Computed values

CeAcF$_6$ (space group P2$_1$/m) / DFT (PBEsol) / density 6.88 g/cm³